First-principles data

[DFT-PBEsol] NbVO4 (Cmmm), +0.75% uniaxial strain along [001]: cell volume per atom = 11 A^3/atom
[LAK] BaCdC2O6 (R-3m): formation energy = -2.0 eV/atom
[DFT-r2SCAN] Sr2BiTaO6 (Pmm2), at 2 GPa (remark: doubtful): electron effective mass m* = 2.89 m0
[DFT-PBEsol] ordered Hg0.25Cd0.75S0.75Te0.25 (Cm), lattice parameters set to HgZn3S3Te values (remark: doubtful: a control may not isolate what it is meant to, or may not be quite as described): theoretical Eg (direct) = 0.192 eV
[SevenNet-0 (machine-learned potential)] Ta4NbWCN5 (Pm), uniaxially strained by +2.25% along [010]: cell volume per atom = 12 A^3/atom
[CHGNet 0.3.0 (machine-learned potential)] PdAuSn2 (P-3m1), uniaxially strained by +2% along [0001]: cell volume per atom = 22 A^3/atom
[DFT-r2SCAN] VFe2Al (Fm-3m), -1.5% uniaxial strain along [001]: cell volume per atom = 11 A^3/atom
[DFT-PBEsol] K2LiBiI6 (Fm-3m): formation energy = -1.1 eV/atom
[DFT-PBE] Ti2Si (R-3m): density of states N(E) averaged over approximately EF ± 0.2 eV = 0.535 states/eV per atom, average Fermi velocity = 2.143 10⁵ m/s
[SevenNet-l3i5+D3(BJ) (machine-learned potential)] BiSb3S6 (R3m): bulk elastic modulus = 46 GPa
[DFT (LDA)] Pb2ZrSnO6 (P4/mmm): theoretical electronic band gap = 2.1 eV
[DFT-r2SCAN] BiSbSe3, 2D sheet: theoretical electronic band gap = 0.9 eV
[PET-OMAD-S (machine-learned potential)] AgBiV4O12 (P-1), uniaxially strained by -1.5% along [010]: cell volume per atom = 15 A^3/atom
[DFT-PBEsol] SiSe2 (C2): theoretical electronic band gap = 1.4 eV [experiment: SiSe2 (phase not stated): band gap 2.4 eV]
[DFT-PBE] HfSnSe4 (P-4m2), at 1 GPa: cell volume per atom = 25 A^3/atom
[MS2] Mn5Sn3 (P63/mcm) (remark: doubtful: it includes the strain energy of another functional's geometry): formation energy = 0.1 eV/atom